First-principles data

r²SCAN+rVV10//rev-vdW-DF2 run on adsorbed PH on Si-terminated Mo5Si3(110) (remark: the same calculation in rev-vdW-DF2 missed its lab check; some starts fell apart, so it may be short-lived) finished: ΔE_form (ref. PH3(g) and H2(g)) = -1.29 eV
HSE06 (relaxed in HSE06) run on interstitial F in amorphous In-Ga-Zn oxide (In:Ga:Zn = 5:1:3), Fermi level at the conduction band minimum, against ½F2 (remark: a learned potential made the glass; not checked against measurements) finished: standard deviation of the defect formation energy across sites (q = -1) = 0.29 eV
CCSD(T)//ωB97X-D3(BJ) run on gaseous AlH3(OH2), name: aquatrihydridoaluminium (remark: not checked against measurements; the ion is at best metastable) finished: anion VDE (anion is a weakly bound complex of fragments) = 1.43 eV
PBE0-D3(BJ)/SMD//B3LYP-D4 run on aqueous oxidation of the Si-Si bond of SiH3-SiH3 (a cluster model of silicon) by H2SO5, 3 additional explicit water molecules, 1 M preassociated etchant, single-step oxidation (remark: this method missed its lab check; the change with temperature is unreliable) finished: lg(k/s⁻¹) per bond from Eyring theory at 80 °C and c(preassociated etchant) = 1 mol/L = -5.4, lg(k/s⁻¹) per bond from Eyring theory at 130 °C and c(preassociated etchant) = 1 mol/L = -4.0
HSE06 ΔSCF on r²SCAN geometries run on rutile SnO2 (P42/mnm), C on O's site, charge +2, atom: Sn with 3 O at 2.02 to 2.32 Å and 1 C at 2.10 Å, 1.2 Å from the defect (remark: such values missed their lab check, which had only other elements) finished: ΔBE(Sn 3d) vs. defect-free bulk = 0.22 eV
ωB97M-V//ωB97X-D3(BJ) run on fragmentation of gas-phase RuCl2(CO)⁺ to CO⁺ and neutral RuCl2 (remark: not checked against measurements; a ground state's spin is unsure) finished: dissociation energy at 0 K = 6.07 eV
DD-PBE0 on r²SCAN geometries run on Cu interstitial in a-TeO2, average of the lowest-energy sites of the cells (remark: not checked against measurements; a learned potential made the glass) finished: trap level Et − Ev (+2/+1) = 2.05 eV, trap level Et − Ev (+1/-1) = 2.61 eV
PBEsol on r²SCAN+rVV10 geometries run on a free-standing (001) film of 6 cation layers cut from tetragonal (P42/nmc) HfO2, indexed on a 3.6 × 3.6 × 5.2 Å cell, with 3 H2O taken up on each face per 25 Å² cell (remark: not checked against measurements) finished: ΔE_bulk of the parent phase relative to the m-phase (P21/c) = 134.8 meV per cation
ωB97M-V/C-PCM//B3LYP-D4 run on NH2O⁻-mediated Si–N bond breaking in the SiF3-NHSiH3 cluster model of silicon nitride in water, associative pathway, 3 additional explicit waters, etchant concentration 1 mol/L (remark: this method missed its lab check) finished: Gibbs free energy of the third intermediate (adduct) relative to the separated reactants at 25 °C = -44.4 kJ mol⁻¹, free energy ΔG of the fourth reaction intermediate referenced to infinitely separated reactants (adduct, 25 °C) = -58.0 kJ mol⁻¹, Gibbs free energy at 25 °C of adduct intermediate Int5 referenced to the infinitely separated reactants = -84.8 kJ mol⁻¹, G(product complex) − G(separated reactants) at 25 °C = -98.6 kJ mol⁻¹
r²SCAN+rVV10 run on borophosphosilicate glass with three B and two P to 14 Si (modelled as Si28B6P4O75), reaction P-O + HF → P-F + H-O of one molecule with one P-O bond, at one 1.57 Å bond picked as typical, with the attacked P bonded to 4 O, and the leaving O to 1 P and 1 Si at an angle of 134° to the bond (remark: this method missed its lab check on reaction energies; the glass is a bond-switching model) finished: reaction energy relative to the gas-phase molecule and the pristine glass (negative = exothermic) = -0.26 eV
harmonic transition-state theory on rev-vdW-DF2 run on reaction Si3H8* → SiH3SiH2SiH2* + H* on Si-terminated ZrSi2(021) (axes c < a < b) (remark: this method missed its lab check on barriers) finished: log10(k_rev/s⁻¹) at 300 °C, per site at unit coverages = 0.1, log10 of the reactive sticking coefficient at 300 °C = -0.1
scalar-relativistic Hartree-Fock run on an isolated pair of neutral Br and Ba atoms, lowest electronic state found, classical scattering by the repulsive part of the potential, by centre-of-mass energy (remark: not checked against measurements) finished: MTCS at 100 eV = 5.88 Å², MTCS at 300 eV = 3.50 Å², MTCS at 1000 eV = 1.85 Å², MTCS at 3000 eV = 0.967 Å²
transition-state theory on r²SCAN+rVV10 run on bare TiN(100), reaction Mo(PhEt)2 → C16H19Mo* + H* (by C-H scission, on the surface's metal atoms; Mo(PhEt)2 = bis(ethylbenzene)molybdenum) at a full inhibitor layer of trimethoxy(propyl)silane (bound by Si(nPr)(OMe)3 → SiC5H13O2* + CH3O*; 1.7 per nm²), 1.78 nm² cell, gas at 10 Pa (remark: not checked against measurements; an unconfirmed saddle; assumes that the H is carried off; with estimated vibrations) finished: log10 of the site-normalized net reaction rate in s⁻¹ at 150 °C, with competing channels neglected = -19.4, log10 of the site-normalized net reaction rate in s⁻¹ at 250 °C, with competing channels neglected = -16.0, log10 of the site-normalized net reaction rate in s⁻¹ at 350 °C, with competing channels neglected = -13.7
transition-state theory on r²SCAN+rVV10 (no better than guessing on published processes) run on bare W(110) versus amorphous Si3N4 with 4.3 NH2 and 4.3 NH per nm², initial uptake of MoOF4 after the inhibitor acetylacetone (enol) (100 Pa; a full layer wherever it stays), 10 Pa precursor partial pressure (remark: this method missed its lab check on sticking probabilities; first steps on ideal surfaces, not a film's selectivity; one patch of a glass that a learned potential made; the slab has a lower form; this approach missed its lab check on selectivity; uptake on W(110) may be too high) finished: log10 of the relative uptake rate on W(110) versus Si3N4 at 250 °C = 0.0, log10 of the relative uptake rate on W(110) versus Si3N4 at 400 °C = -0.1
harmonic transition-state theory on r²SCAN+rVV10//rev-vdW-DF2 run on CO* → C* + O* on Ru(10-11) (remark: the same calculation in rev-vdW-DF2 missed its lab check on barriers) finished: log10(kf/s⁻¹) at 200 °C = -3.2, log10(kf/s⁻¹) at 300 °C = -0.5, log10(kf/s⁻¹) at 400 °C = 1.4, log10(k_rev/s⁻¹) at 300 °C, per site at unit coverages = -8.1, log10 of the reactive sticking coefficient at 300 °C = 0.0
LDA run on vacancy-compensated Hf-doped AlN in the layered hexagonal phase, kept flat, with 6.25% Hf and 2.08% vacancies per cation site, zero stress, one Al44Hf3N48 special quasirandom structure (SQS) (remark: not checked against measurements) finished: unit-cell parameter a = 3.303 Å, c-axis length = 4.164 Å